First-principles data

bare Si0.5Ge0.5(100), with buckled dimers (p(2×2)), C atom (in C8H13Pt; bonded to H and 2 C; C-C 1.37 to 1.42 Å) of reacted Pt(MeCp)Me3 (split into C8H13Pt (on Ge and Si) and CH3 (on Si)), coverage 0.82 per nm² by PBEsol ΔSCF on r2SCAN+rVV10 geometries (remark: its lab check passed, but had no case like this; one random arrangement of the alloy; other products may be lower; less sure, as electrons probably drifted into a level that the hole pulls down) → C 1s core ionization energy (relative to the vacuum level of the surface with no adsorbate, calibrated using one experimental peak) 289.29 eV
dissociation of adsorbed CF into C* and F* on Rh(100) by rev-vdW-DF2 (remark: not checked against measurements) → Δ_rE for separately adsorbed species -0.42 eV
P21/c Hf0.5Zr0.5O2 co-doped with 3.12% Al and 3.12% Sc on the cation sublattice, charge-compensated by vacancies on 1.56% of O sites, zero pressure, one Hf15Zr15AlScO63 SQS by LDA (remark: not checked against measurements) → relative energy with respect to the ferroelectric Pca2_1 phase -45.2 meV per formula unit
a bilayer of GaSe-type In2SSe (S-In-In-Se from the bottom) in AbbA BaaB stacking, sites lettered from the bottom, anions in capitals by r2SCAN+rVV10 → spacing of the atomic planes bounding the van der Waals gap 3.109 Å, interlayer shear frequency ω_S in the rigid-layer model 13.1 cm^-1, layer-breathing mode (LBM) frequency for rigid layers 25.3 cm^-1
Al-doped CdTe (F-43m, 2.3×10²⁰ cm⁻³, 1.56% of Cd sites substituted), non-SOC calculation, ordered array of charge-neutral dopants, undoped r2SCAN+rVV10 cell parameters by LAK on r2SCAN geometries (remark: not checked against measurements) → band velocity at the Fermi surface normalized to the undoped band's (corrected for the dopant array's band folding) 0.99, spectral weight retained by the unfolded band at E_F 93 %, proportion of the band's wavefunction weight on Al sites at E = E_F 2.4 %, band weight on replaced host atom (undoped, at FS) 0.7 %
monoclinic zirconium dioxide, Pt-for-Zr substitution (Pt_Zr), total magnetic moment 1 μB for q = -3 and 0 μB for q = -4, metastable configuration at q = -3 by DD-r2SCAN (remark: it has rearranged away from the named sites; one charge is never the lowest (negative U)) → (3−/4−) defect level above the top of the valence band 4.03 eV, (3−/4−) defect level below the bottom of the conduction band 1.98 eV
MgZn3Se4 [No. 215], Ni-for-Zn substitution (Ni_Zn), ordered phase of the alloy by r²SCAN → Bader charge of the Ni atom in charge state +1 0.73 e, Bader charge of the Ni atom in charge state 0 0.74 e, Bader charge of the Ni atom in charge state -1 0.45 e
Pb-doped InAs (F-43m, 5.6×10²⁰ cm⁻³, 3.12% of In sites substituted), non-SOC calculation, ordered array of charge-neutral dopants, undoped r2SCAN+rVV10 cell parameters by r²SCAN (remark: not checked against measurements; the doped cell's gap is inverted; its carriers are neither clearly free nor bound) → ΔE_VBM (doped minus undoped, host cores aligned) -0.016 eV, fraction of spectral weight preserved at the valence band edge 100 %, Pb share of the VB edge 0.6 %, valence band edge spin splitting (minority minus majority) 0.002 eV, energy shift of the bottom of the conduction band on doping, with the cores of the host atoms lined up -0.148 eV, unfolded spectral weight of the conduction band minimum 88 %
indium(III) antimonide-I, Ni interstitial (Ni_i) by r2SCAN+rVV10 with HSE06 band edges (remark: a lower state may be missing; a further charge may be stable; this method missed its lab check) → highest thermodynamically stable charge state 1 e, lowest thermodynamically stable charge state 0.00 e
α-cristobalite SiO2(101) with a single-silanol density of 4.9 nm⁻², band of the Hf-O stretch of O bonded to C and Hf (mixed with the O-C stretch of CH3 bonded to O; 2 modes per cell) at the reacting site before the step O-Hf(OMe)3* + H2S → O-Hf(OMe)2(SH)* + MeOH (earlier: Hf(OMe)4 monomer binds at O-H and loses OMe as MeOH), supercell cross-section 1.6 nm² by r2SCAN+rVV10 (remark: such values missed their lab check in r2SCAN+rVV10; less sure, as it couples to atoms that were held) → intensity-weighted mean harmonic frequency 489 cm^-1, ω_harm (D in place of H) 467 cm^-1
a-In–Ga–Zn–O with cation ratio In:Ga:Zn = 1:1:2, In atom (neighbours O at 2.07, 2.17, 2.40, 2.42 and 2.55 Å; H at 1.73 Å; nearest metal Zn at 3.21 Å; 1.73 Å from the defect) at an O vacancy holding two H (charge 0; as two H on metals; the missing O was bonded to 2 In and 2 Zn; nearest metals Zn at 1.8 Å, In at 2.2 Å, In at 2.4 Å, Zn at 2.6 Å and Ga at 3.3 Å) by HSE06 on r2SCAN geometries (remark: such values missed their lab check, which had only other elements; a learned potential made the glass) → QCC C_Q for In-115 -529 MHz, quadrupolar asymmetry parameter η_Q 0.46
a-In-Ga-O (cation ratio In:Ga = 1:5), In atom (bonded to 6 O at 2.12 to 2.25 Å), melt-quench model no. 6, without defects by HSE06 on r2SCAN geometries (remark: such values missed their lab check, which had only other elements; a learned potential made the glass) → QCC C_Q for In-115 -126 MHz